First-principles data

Q: What does PET-OMAD-S (machine-learned potential) give for the β-NaFeO2-type zinc germanium nitride(010) surface (9.6 Å slab)?
A: The surface formation energy is 1.76 J/m^2.

Q: What does DFT (PBE) give for rock-salt hafnium nitride?
A: The a is 4.535 angstrom.
In experiments on it, a = 4.526 Å (cubic).

Q: What does DFT-LDA give for the (001) surface of cubic zirconium dodecaboride (ZrB$_{12}$) in #225 (7.4 Å slab)?
A: The surface formation energy is 4.22 J/m^2.

Task: estimate the DFT-LDA result for the orthorhombic RhCuF$_{8}$(100) surface in #44 (6.2 Å slab).
Answer: largest atomic spin magnetic moment 0.696 μB

Q: What does r2SCAN meta-GGA give for orthorhombic Mg$_{3}$Cu$_{2}$Ag$_{3}$ in #21 (remark: doubtful: it includes the strain energy of another functional's geometry)?
A: The heat of formation is -0.07 eV/atom.

Task: estimate the r2SCAN meta-GGA result for hexagonal Li$_{3}$Ag in #194.
Answer: electronic DOS in a window of about ±0.4 eV centered on the Fermi energy 0.339 states/eV per atom

Q: What does DFT (PBE) give for a slab model of the (001) surface of scandium nitride (ScN) (thickness ~9 Å, Y replacing the outermost Sc atoms) (remark: doubtful: the gap is so narrow that the bands may be crossed or inverted)?
A: The computed direct band gap is 0.068 eV.

Q: What does DFT (PBEsol) give for a V$_{Rh}^{0}$ center (site 2 of 2) in hexagonal rhodium metal (Rh) in #194 (36 atoms per supercell)?
A: The electronic DOS in a window of about ±0.4 eV centered on the Fermi energy is 1.471 states/eV per atom.

Q: What does MACE-MPA-0 (machine-learned potential) give for the tetragonal K$_{2}$CdSiSe$_{4}$(100) surface in #82 (7.5 Å slab)?
A: The surface formation energy is 0.19 J/m^2.

Q: What does DFT (PBEsol) give for the (110) surface of CoFe in Pm-3m (7.9 Å film)?
A: The surface formation energy is 2.62 J/m^2.

Q: What does r2SCAN+D3(BJ) give for a V$_{Se}^{0}$ center (next to 3 Sn) in trigonal SnPtSe$_{4}$ in #164 (24 atoms per supercell)?
A: The mean outward displacement of first-shell atoms from the defect site is 0.000 angstrom and the largest displacement of a host atom is 0.634 angstrom.

Q: What does optB88-vdW give for a Bi$_{Ge}$ center in cubic germanium nitride (Ge$_{3}$N$_{4}$) in #220 (x_Bi = 8.33%) (remark: doubtful)?
A: The computed max. energy gap near E$_{F}$ is 0.230 eV.

Q: What does HSE06@PBE give for monoclinic yttrium niobate (YNbO$_{4}$) in #13?
A: The computed band gap E$_{g}$ is 5.45 eV.
As measured, YNbO4 (C2/c) has an optical gap of 4.4 eV (luminescence excitation spectrum).

Q: What does DFT-LDA give for a Pb$_{In}$ center (site 3 of 3) in trigonal InGaP$_{2}$ in #156 (1 out of 9) (remark: doubtful: it includes the strain energy of another functional's geometry)?
A: The energy of substitution is 1.52 eV.

Q: What does DFT (PBEsol) give for the tetragonal HfZrTi$_{2}$N$_{4}$(100) surface in #139 (8.8 Å slab)?
A: The surface formation energy is 1.54 J/m^2.

Q: What does PET-MAD-S 1.6 (machine-learned potential) give for tetragonal TaGa$_{3}$ in #139?
A: The heat of formation is -0.21 eV/atom.

Task: estimate the DFT (PBEsol) result for TaWCo6 in P-6m2.
Answer: a 5.069 angstrom and c lattice constant 4.066 angstrom

Q: What does PET-OMAD-S+D3(BJ) (machine-learned potential) give for monoclinic Bi$_{2}$Sb$_{2}$STe$_{5}$ in #6?
A: The volume is 29.2 Å^3/atom.

Q: What does DFT (PBE) give for an Al$_{Ti}$ center in orthorhombic TiVO$_{4}$ in #65 (1 out of 4)?
A: The electronic DOS in a window of about ±0.4 eV centered on the Fermi energy is 0.347 states/eV per atom, the spin polarisation in the vicinity of the Fermi level is 87.06 %, the total magnetic moment per cell is 2.998 μB and the largest atomic spin magnetic moment is 0.852 μB.

Task: estimate the PBE+D3 result for a V$_{Hg}^{0}$ center (site 1 of 2) in rhombohedral CdHgTe$_{2}$ in #160 (32-atom simulation cell, with respect to the elemental phases) (remark: doubtful: it includes the strain energy of another functional's geometry).
Answer: formation energy E$_{f}$ 1.22 eV

Q: What does PBE+D3(BJ) give for an atomically thin sheet of tetragonal LiCuBr$_{2}$ in #115 (1 ML)?
A: The average distance from each atom to its closest neighbor is 2.488 angstrom, the z$_{max}$ − z$_{min}$ of the atomic positions is 2.903 angstrom and the a is 4.041 angstrom.

Task: estimate the PET-OMat-S (machine-learned potential) result for rhombohedral NiCoO$_{2}$ in #166.
Answer: volume 10.0 Å^3/atom

Task: estimate the PBE+D3 result for a sheet of GaAlTe2 in P3m1 (2 layers).
Answer: computed band gap E$_{g}$ 1.36 eV

Task: estimate the vdW-DF-cx result for the β-mercury sulfide(110) surface (4.2 Å slab) (remark: doubtful: it includes the strain energy of another functional's geometry).
Answer: surface formation energy 0.28 J/m^2

Task: estimate the DFT-LDA result for a V$_{O}^{0}$ center (site 3 of 3) in orthorhombic chromium trioxide (CrO$_{3}$) in #40 (32 atoms per supercell).
Answer: total magnetic moment per cell 2 μB and largest atomic spin magnetic moment 0.782 μB

Q: What does PET-OMat-S (machine-learned potential) give for an Ag$_{Ru}$ center in tetragonal RuCuAl$_{4}$ in #97 (1 out of 4)?
A: The energy of substitution is 2.03 eV.

Task: estimate the DFT (PBEsol) result for the (110) surface of tetragonal WSi2 in I4/mmm (9.1 Å film).
Answer: electronic DOS in a window of about ±0.2 eV centered on the Fermi energy 0.483 states/eV per atom

Q: What does r2SCAN meta-GGA give for a Ba$_{Sr}$ center in B2 SrCd (1 out of 16)?
A: The energy of substitution is 0.03 eV.

Task: estimate the PET-OMat-S+D3(BJ) (machine-learned potential) result for orthorhombic CdAsP in #24.
Answer: bulk modulus K 42 GPa

Q: What does PBE+D3(BJ) give for hexagonal NbMo$_{3}$S$_{8}$ in #187 (remark: doubtful)?
A: The electronic DOS in a window of about ±0.4 eV centered on the Fermi energy is 0.187 states/eV per atom.

Task: estimate the vdW-DF2 result for a sheet of 2H-WTe2 in P63/mmc (1 layer).
Answer: E$_{vac}$ − E$_{VBM}$ 5.02 eV

Q: What does WC give for ScOs2 in P63/mmc (remark: doubtful: it includes the strain energy of another functional's geometry)?
A: The heat of formation is -0.37 eV/atom.